Computed values

compound & space group & case & theory & remark & result \\
\hline
sapphire (aluminum(III) oxide) & - & substitutional In impurity at the Al site, charge +1, spin 1/2, about C1 symmetry, nucleus: Al with 6 O at 1.85 to 1.97 Å, 3.33 Å from the atom with the most spin & HSE06 & - & site spin magnetisation (Voronoi-cell integration) -0.002 electrons; integrated s spin density inside the atomic PAW sphere -0.001 electrons; site-projected net spin of p character (PAW sphere) -0.001 electrons \\
3C-carborundum & F$\bar{4}$3m, no. 216 & substitutional O impurity at the C site, 3C polytype, charge +1, spin 1/2, about Td symmetry, nucleus: Si with 4 C at 1.88 to 1.92 Å, 2.99 Å from the atom with the most spin, mean of 12 alike & DD-PBE0 on HSE06 geometries & the cell is far too small for this state & site spin magnetisation (Voronoi-cell integration) 0.009 electrons \\
beta-Si3N4 & P63/m & interstitial Ta, charge -2, spin 1/2, about C1 symmetry, nucleus: Si with 4 N at 1.83 to 1.93 Å, 2.85 Å from the atom with the most spin & HSE06 & a lower, rearranged state exists & site spin magnetisation (Voronoi-cell integration) 0.010 electrons; integrated s spin density inside the atomic PAW sphere -0.004 electrons; site-projected net spin of p character (PAW sphere) -0.002 electrons; d-orbital spin population in the atom's PAW sphere 0.001 electrons \\
quartz (silicon(IV) oxide) & P3$_2$21, no. 154 & complex of an O interstitial and an O interstitial, charge -1, spin 1/2, about C1 symmetry, nucleus: Si with 5 O at 1.63 to 2.03 Å, 2.03 Å from the atom with the most spin & DD-PBE0 on HSE06 geometries & - & site spin magnetisation (Voronoi-cell integration) -0.002 electrons \\
diamond cubic Si & Fd-3m & Al on Si's site next to interstitial O, charge 0, spin 1/2, about Cs symmetry, nucleus: Si with 3 Si at 2.32 to 2.35 Å and 1 Al at 2.39 Å, 4.17 Å from the atom with the most spin, mean of 2 alike & r²SCAN on HSE06 geometries & this charge is never the stable one; probably depends on the cell's size; sensitive to the k-mesh & site spin magnetisation (Voronoi-cell integration) 0.026 electrons \\
m-hafnium(IV) oxide & - & O vacancy defect, charge +1, spin 1/2, on the O site with 3 Hf at a mean 2.08 Å, about C1 symmetry, nucleus: Hf with 7 O at 2.04 to 2.25 Å, 3.39 Å from the atom with the most spin & r²SCAN on HSE06 geometries & - & site spin magnetisation (Voronoi-cell integration) 0.005 electrons \\
bixbyite In2O3 & Ia-3 & F on O's site next to N on O's site, charge +1, spin 1/2, about C1 symmetry, nucleus: In with 5 O at 2.09 to 2.21 Å and 1 N at 2.54 Å, 2.54 Å from the atom with the most spin & r²SCAN on HSE06 geometries & - & site spin magnetisation (Voronoi-cell integration) 0.012 electrons \\
rutile tin(IV) oxide & - & Sn vacancy defect, charge -1, spin 1/2, about C1 symmetry, nucleus: Sn with 6 O at 1.92 to 2.25 Å, 3.0 Å from the atom with the most spin & PBEsol on HSE06 geometries & the state is in doubt & site spin magnetisation (Voronoi-cell integration) -0.002 electrons \\
InGaZnO4 & P2/m & Si on Ga's site next to interstitial F, Ga and Zn ordered in rows, charge +1, spin 1/2, about C1 symmetry, nucleus: Si with 4 O at 1.64 to 1.68 Å, part of the defect, 4.23 Å from the atom with the most spin & DD-PBE0 on HSE06 geometries & a lower, rearranged state exists & site spin magnetisation (Voronoi-cell integration) 0.000 electrons \\
ordered Hf$_{0.5}$Zr$_{0.5}$O$_2$ & Pc, no. 7 & substitutional Fe impurity at the Hf site, polar orthorhombic phase, Hf and Zr in alternate (001) planes, charge +2, spin 2, about C1 symmetry, nucleus: Zr with 7 O at 2.01 to 2.35 Å, 3.28 Å from the atom with the most spin & r²SCAN on HSE06 geometries & a lower, rearranged state exists; the ground state is unsure & site spin magnetisation (Voronoi-cell integration) 0.005 electrons \\
zinc blende Si$_{0.5}$Ge$_{0.5}$ & - & complex of a Si vacancy defect and a substitutional C impurity at the Si site, an ordered alloy, charge +1, spin 1/2, about Cs symmetry, nucleus: Si with 4 Ge at 2.39 to 2.44 Å, 5.63 Å from the atom with the most spin & PBEsol on HSE06 geometries & sensitive to the k-mesh & site spin magnetisation (Voronoi-cell integration) 0.018 electrons \\
wurtzite GaN & P63mc & Ni on Ga's site, charge 0, spin 3/2, about C3v symmetry, nucleus: Ni with 4 N at 1.94 to 1.95 Å, part of the defect and with the most spin & PBEsol on HSE06 geometries & - & site spin magnetisation (Voronoi-cell integration) 1.701 electrons \\
cubic yttrium sesquioxide & - & Y vacancy defect, charge +2, spin 3/2, on the Y site with 6 O at a mean 2.28 Å, about C2 symmetry, nucleus: Y with 6 O at 2.20 to 2.40 Å, 2.4 Å from the atom with the most spin, mean of 2 alike & r²SCAN on HSE06 geometries & the state is in doubt; the ground state is unsure & site spin magnetisation (Voronoi-cell integration) -0.005 electrons \\
zinc-blende GaAs & F-43m & vacancy of As next to a vacancy of Ga, charge -1, spin 1/2, about Cs symmetry, nucleus: Ga with 3 As at 2.47 Å, with the most spin & PBEsol on HSE06 geometries & this charge is never the stable one & site spin magnetisation (Voronoi-cell integration) 0.352 electrons \\